Simulation summary

* Pt4Zn3Ge5 [P-43m, No. 215]: DFT-r2SCAN net magnetization 0.00 μB/atom
* La3Sb [Pm-3n, No. 223]: DFT-r2SCAN net magnetization 0.00 μB/atom
* K3NbS4 [I-43m, No. 217]: r²SCAN+D3 net magnetization 0.00 μB/atom
* (HF)2(NF3) [Cm, No. 8]: r²SCAN+D3 net magnetization 0.00 μB/atom
* ZnBrCl [I212121]: r²SCAN+rVV10 net magnetization 0.00 μB/atom
* GeSi2 [Cmc2_1, No. 36]: DFT-HSE06 net magnetization 0.00 μB/atom
* beta-KBiP2Se6: r²SCAN+rVV10 net magnetization 0.00 μB/atom
* AcTc4Ga2 [Cmmm, No. 65]: DFT-r2SCAN net magnetization 0.00 μB/atom
* SrLaNi3As3O [P4/nmm, No. 129]: DFT-r2SCAN net magnetization 0.00 μB/atom
* LiNbWO6 [P3, No. 143]: DFT-r2SCAN net magnetization 0.00 μB/atom
* Pt4B3 [P-3m1, No. 164]: DFT-r2SCAN net magnetization 0.00 μB/atom
* LaAgZnAsP [P3m1, No. 156]: DFT-r2SCAN net magnetization 0.00 μB/atom
* CaSeO2 [P-1, No. 2]: optB86b-vdW net magnetization 0.00 μB/atom
* Ba2(BH4)As [R3m, No. 160]: r²SCAN+D3 net magnetization 0.00 μB/atom
* MoO3·2H2O [P1, No. 1]: r²SCAN+rVV10 net magnetization 0.00 μB/atom
* Ca3Pt [Cmcm, No. 63]: DFT (LDA) net magnetization 0.00 μB/atom